Calculations on trigonal PbGeTeO6 (P312, no. 149) with hybrid DFT (HSE06) yield a volume of 13.7 Å³/atom.